* Cd2NiC10N4O8H14Cl4 (P-1): hybrid DFT (HSE06) cell volume per atom 13 Å³/atom
* Bi2Sb2STe5 (P2/m, monoclinic), +1% biaxial strain in the (001) plane: r2SCAN+D3(BJ) cell volume per atom 33 Å³/atom
* HgTiMg2 (P4/mmm, tetragonal): MS2 cell volume per atom 19 Å³/atom
* Zn2PbSrO2S2 (P3m1, trigonal), -2.4% uniaxial strain along [11-20]: rev-vdW-DF2 cell volume per atom 19 Å³/atom
* Sn3MoSe8 (P3m1, trigonal): rev-vdW-DF2 cell volume per atom 25 Å³/atom
* Cd3ZnSSe3 (P3m1), +1.5% uniaxial strain along [1-100]: Stillinger-Weber (force field) cell volume per atom 26 Å³/atom
* Zr2W2N3 (C2/m), -1.6% uniaxial strain along [100]: hybrid DFT (HSE06) cell volume per atom 12 Å³/atom
* PbSi4O9 (C2, monoclinic): hybrid DFT (HSE06) cell volume per atom 11 Å³/atom
* InBi2Se4Cl (C2/m, monoclinic): DFT (r2SCAN) (remark: doubtful: it relaxed to a cell whose proportions differ from the given one's by over 8%) cell volume per atom 28 Å³/atom
* NiAu4 (I4/mmm, tetragonal): DFT-PBEsol cell volume per atom 16 Å³/atom
* Ta3NaLi2O9 (P-3m1, trigonal): MACE-MPA-0 (machine-learned potential) cell volume per atom 13 Å³/atom
* Rb3Cs3Cd6AsP5 (P31m), -2.25% uniaxial strain along [1-100]: PET-OMAD-S (machine-learned potential) cell volume per atom 31 Å³/atom
* Ge4Zn2O4Br3Cl (P1, triclinic): rev-vdW-DF2 cell volume per atom 19 Å³/atom
* GaAgSe2O8 (C2/m, monoclinic): hybrid DFT (HSE06) cell volume per atom 14 Å³/atom
* Zn4SnS5 (R-3m): vdW-DF-C09 cell volume per atom 18 Å³/atom
* Bi3SbSeTe5 (R3m, rhombohedral), +1% biaxial strain in the (0001) plane: GFN1-xTB (tight binding) cell volume per atom 30 Å³/atom